DFT results

crystal  space group  case  functional  remark  Si-29 contact hyperfine constant [MHz]  anisotropic part b of the silicon-29 hyperfine interaction (where A∥ = a + 2b) [MHz]
diamond cubic Si  Fd3̄m, no. 227  interstitial Y, charge +2, spin 1/2, about C3v symmetry, nucleus: Si with 4 Si at 2.35 to 2.36 Å, 6.11 Å from the atom with the most spin, mean of 6 alike  DFT-HSE06  the isotropic part lacks core polarization  -8.86  -0.45